Simulation summary

Crystal & Space group & Case & Method & Remark & Result & observed \\
\hline
orthorhombic AlGa2NP2 (100) surface & Imm2, orthorhombic & 5.5 Å slab & PBE & - & ionization potential 5.1 eV & - \\
hexagonal NbS4Sb & P-6m2, hexagonal & - & optB86b-vdW & - & electronic DOS in a window of about ±0.4 eV centered on the Fermi energy 0.594 states/eV per atom & - \\
NiAs-type CrSb (10-10) surface & - & 10.3 Å slab & r2SCAN+rVV10 & - & electronic DOS in a window of about ±0.2 eV centered on the Fermi energy 0.313 states/eV per atom; spin polarization P close to the Fermi level 69.76 %; largest atomic spin magnetic moment 3.421 μB & - \\
tetragonal ordered InAs0.8Sb0.2 (100) surface & I-4m2, tetragonal & 4.4 Å slab & LDA & - & ionization potential 5.0 eV & - \\
orthorhombic NiSe5Ta2 & - & - & rev-vdW-DF2 & - & electronic DOS in a window of about ±0.4 eV centered on the Fermi energy 0.264 states/eV per atom & - \\
CsNiCl3-type Br3CdCs (10-10) surface & - & 19.8 Å slab & PET-OMat-S (machine-learned potential) & - & surface energy per unit area 0.0 J/m^2 & - \\
monoclinic AsNb6P5 & Cm, monoclinic & Zr-on-Nb substitution (Zr_Nb) (site 4 of 6), substitution level 1/18 & LDA & doubtful: it includes the strain energy of another functional's geometry & ΔE_sub -0.4 eV & - \\
tetragonal CaPd2Si2 & I4/mmm, tetragonal & neutral Pd-site vacancy (V_Pd), 25-atom cell, chemical potentials of the pure elements & PET-MAD-S 1.6 (machine-learned potential) & - & ΔEf 2.1 eV & - \\
monoclinic BiSbSeTe2 & P21/m, monoclinic & 2D form, 1 layer thick & PBE+D3 & - & electron band mass 0.10 m₀ & - \\
rhombohedral Co3RhSi4 & R3, rhombohedral & (0001) biaxial strain ε = +1.6% (a {111} plane of the underlying cubic structure) & PBE & - & a-axis length 6.471 Å; c lattice constant 7.767 Å & - \\
GeBiInTe4 & R3m & sheet, 1 layer & HSEsol & - & calculated lowest direct bandgap 1.050 eV & - \\
ScRu & - & (110) film, about 9 Å thick & PBE+SOC & doubtful: the average over energy may be far from the value at the Fermi level itself, and can even change the other way & electronic DOS in a window of about ±0.2 eV centered on the Fermi energy 0.954 states/eV per atom & - \\
ilmenite-type NaNbO3 & R-3, rhombohedral & - & PBE & doubtful: it includes the strain energy of another functional's geometry & E_form -2.5 eV atom⁻¹ & NaNbO3 (Pbcm): formation enthalpy = -1315.9 kJ/mol (298 K) \\
ε-FeSi & P213, cubic & Mn-on-Fe substitution (Mn_Fe), x_Mn = 12.5% & r2SCAN & doubtful: the moment doesn't fit the electron count, so bands are partly filled on this k-mesh & M_tot per cell 9.18 μB; largest atomic spin magnetic moment 2.725 μB & - \\
Bi2InSbTe6 & - & neutral Bi vacancy (site 1 of 2) in a sheet, 20-atom cell & HSE06 & - & work function 5.3 eV & - \\
WCoAl & P3112 & (0001) surface, 4.3 Å film & PET-MAD-S 1.6 (machine-learned potential) & - & surface energy per unit area 1.9 J/m^2 & - \\
trigonal H2Mg4O5 & P-3m1, trigonal & 2D form, number of layers: 2 & PBE+D3(BJ) & - & cleavage energy 0.7 J/m^2 & - \\
NbC & F-43m & Sb substituting for Nb, 1 in 16 & LDA & - & electronic DOS in a window of about ±0.4 eV centered on the Fermi energy 0.490 states/eV per atom & - \\
NbRuCoAl & P4mm & (110) surface, 8.7 Å film & PW91 & doubtful: it includes the strain energy of another functional's geometry & surface energy per unit area 1.7 J/m^2 & - \\
cubic Al6Ca4O12S & I-43m, cubic & neutral Al-site vacancy (V_Al), 46-atom cell, chemical potentials of the pure elements & PET-OMat-S (machine-learned potential) & - & ΔEf 12.4 eV & - \\
Te & - & film with its surfaces parallel to the (0001) planes, ~14 Å thick, outermost Te replaced by Se & PBEsol & - & mean nearest-neighbor separation 2.674 Å; vertical distance between the top and bottom atoms 10.69 Å; dNN between a substituted site and the rest of the film 2.497 Å & - \\
monoclinic AsGa3PSb & Cm, monoclinic & - & PET-MAD-S 1.6 (machine-learned potential) & - & isotropic shear modulus μ (Hill approximation) 39.20 GPa; polycrystalline Young's modulus (Hill) 97.10 GPa; Poisson's ratio from the Hill-averaged bulk and shear moduli 0.238; empirically predicted hardness HV 5.920 GPa; longitudinal sound speed in the polycrystalline material 4.733 km s⁻¹; isotropic aggregate VS 2.774 km s⁻¹ & - \\
rhombohedral GeS2Sb2Te2 & R3m, rhombohedral & 2D form, number of layers: 2 & LDA & doubtful & ionization potential 5.2 eV & - \\
Ga3Al2Sb5 & Imm2 & (100) surface, 6.5 Å film & PBEsol & - & mean nearest-neighbor separation 2.653 Å; slab thickness between the outermost nuclei 4.876 Å; smallest interatomic separation 2.635 Å & - \\